First-principles data

Crystal & Space group & System & Theory & Remark & Result \\
\hline
reaction Ta(N(CH3)2)5(NH)* → Ta(HN(CH3)2)(N(CH3)2)4N* on N-terminated ε-TaN(10-11) & - & - & RPBE//rev-vdW-DF2 & this method puts whole depositions too far uphill & reaction energy at infinite separation of the adsorbed species -0.41 eV \\
acid-mediated hydrolysis of the silicon–bromine bond by aqueous H3O⁺ on a halogen-etched silicon surface modeled as a Si(SiH3)3–Br cluster & - & plus 2 explicit H2O, etchant conc. 1 M, proceeding associatively & PBE0-D3(BJ)/SMD//B3LYP-D4 & this method missed its lab check; no saddle was found, so a constrained structure stands in for it; probably too high, as the hydronium must stay beside the bond & ΔG(isolated reactants → transition state 2) for cleavage of the Si–Br bond at 25 °C 81.9 kJ mol⁻¹ \\
BaZrO3 & Pm-3m, no. 221 & cubic perovskite phase, loaded in tension along [111] under uniaxial-stress conditions & DFT-PBEsol & past the first instability in r2SCAN & σ_true at 7.5% tensile strain 14.7 GPa; σ_true at 10% tensile strain 18.9 GPa; σ_true at 12.5% tensile strain 22.9 GPa; σ_true at 15% tensile strain 26.5 GPa; σ_true at 17.5% tensile strain 30.0 GPa; σ_true at 20% tensile strain 33.2 GPa \\
bare α-Al2O3(1-102) & - & ordered monolayer of the alcohol C12H26O (R-OH → RO* + H*, R = dodecyl, H* on a surface anion) & BEEF-vdW on rev-vdW-DF2 geometries & this kind of calculation missed its lab check & energetically most favourable coverage on a per-molecule basis, of 2.74 and 4.11 4.11 molecules/nm² \\
MeOH adsorbed on fluorinated rutile GeO2(110), with 5.6 terminal F and 5.6 bridging F per nm² & - & non-dissociative adsorption, θ = 0.93 nm⁻² & r2SCAN+rVV10 & the gap nearly closes, so it's sensitive to the cell and method & E_def,surf 0.03 eV; E(adsorbate in adsorbed geometry) − E(relaxed free adsorbate) 0.00 eV; interaction term of the adsorption energy, with adsorbate and surface in their deformed geometries -0.48 eV; nonlocal dispersion component of E_ads -0.16 eV; ΔZPVE upon adsorption 0.05 eV; top harmonic vibrational wavenumber of the adsorbate 3776 cm-1 \\
Al2O3/Si(001) & - & Si atom (bonded to 4 Si at 2.35 to 2.37 Å; 5.6 Å from the defect's centre; 8.6 Å into the Si from the other interface) at interstitial H (charge -1; 7.4 Å into the Si from the interface) in a stack & HSE06 ΔSCF & atoms' shifts narrowly missed their lab check; one small model of the interface; the frozen core made Si's shifts 12% too large in test molecules & Si 2p CLS vs. the average BE inside defect-free Si -0.35 eV \\
Nb & Im-3m, no. 229 & B interstitial defect, lowest-energy site, B coordinated by 6 Nb, B from B2H6 with H2 released & RPBE on rescaled r2SCAN geometries & the same calculation in r2SCAN missed its lab check on heats of solution & energy of solution ΔE_sol (ZPE not included) 0.15 eV; energy of dissolution (r2SCAN ZPVE included) -0.17 eV \\
adsorbate-free MgO(100) & - & ligand transfer O* + WOF4 → O-WOF3* + F*, which hands F to a top Mg atom (originally bonded to 5 O), in-plane supercell area: 1.41 nm2 & rev-vdW-DF2//r2SCAN+rVV10 & not checked against measurements & energy of adsorption before the reaction step (negative if bound) -2.41 eV; reaction energy from the separated reactants to the product -0.21 eV \\